DFT results

When a 2D form of TlGaS2 is calculated with PET-MAD-S 1.6 (machine-learned potential) (remark: without LO-TO splitting), the highest zone-center phonon is 316 cm-1.
When ScLaBiFeO6 [R3] is calculated with DFT-PBEsol (remark: not the ground state), the magnetic moment is 0.5 μB/atom.